OH on the Si-terminated (111) surface of C54-phase TiSi₂ by RPBE//rev-vdW-DF2 (remark: the same calculation in rev-vdW-DF2 missed its lab check) => formation energy referenced to gas-phase H₂O and H₂ -0.44 eV
amorphous SiO₂ with 4.1 F/nm², reaction Si* + F* + Si(CH3)3(OCH3)(g) → Si(OCH3)* + SiF(CH3)3(g) at a top Si atom (originally bonded to 3 O and 1 F), 1.45 nm² cell by r2SCAN+rVV10 (remark: not checked against measurements; one patch of a glass that a learned potential made) => energy change on ligand uptake -0.22 eV
gas-phase dissociative ionization e⁻ + TaCl4(OtBu) → TaCl4 + OtBu⁺ (rearranged) + 2 e⁻ by PBE0-D3(BJ)//ωB97X-D3(BJ) (remark: not checked against measurements) => thermodynamic energy threshold E_thr at 0 K 10.08 eV
Mo₂C (space group Pbcn), diffusion of interstitial hydrogen, at the highest saddle for diffusion along [001], H next to 3 Mo and 1 C by r2SCAN meta-GGA => H Bader charge -0.45 e, H Bader volume 3.7 Å³
gas-phase dissociative ionization e⁻ + SeMe(SMe) → Se(SMe)⁺ + CH3 + 2 e⁻ by r2SCAN-D4//ωB97X-D3(BJ) (remark: not checked against measurements) => thermodynamic energy threshold E_thr at 0 K 10.54 eV
hexagonal La₂O₃ (space group P3̄m1), chromium replacing lanthanum (CrLa), in its lowest form at each charge by DD-r2SCAN (remark: not checked against measurements) => Ω_rel at q = 0 -4.3 Å³
rutile TiO₂ supercell (8 formula units) with 2 Ta substituting for Ti and 2 N for O, lowest arrangement found, stress-free, space group P1, the ideal rutile cell's axes a ≤ b, single domain at 0 K and fixed strain by r2SCAN+rVV10 with PBEsol's Born charges and ε∞ (remark: this method missed its lab check; the cell is polar, so this may be a frozen ferroelectric's response; undoped rutile TiO2 comes out much too soft) => ⟨εs⟩ 148, εs along a 147, static εr along b 154, static relative permittivity along the c axis 143
gaseous RuHF3⁻, quartet, anion of: trifluorohydridoruthenium by r2SCAN-D4//ωB97X-D3(BJ) => electronic spin-state splitting E_doublet − E_quartet 0.65 eV